Calculated properties

Calculations on V5Ir4Pt (space group P4/mmm) with DFT (r2SCAN) yield a volume per atom of 13.8 Å³/atom.
With DFT (r2SCAN), we obtain for UCu4Ag (space group F-43m) a volume per atom of 15.2 Å³/atom.